Calculated properties

B2 RuGa (Pm-3m), under biaxial strain of +1.5% in the (001) plane
functional: optB88-vdW
lowest zone-center optical phonon frequency (negative if imaginary): 196.9 cm⁻¹